DFT results

optB88-vdW predicts that Ta3AlC2 (P63/mmc) (+1.5% biaxial strain in the (10-10) plane) has a D(E) averaged from about 0.4 eV below to about 0.4 eV above E_F of 0.208 states/eV per atom.
r2SCAN gives HfZrO4 (P-4m2) a ΔE_f of -3.74 eV/atom.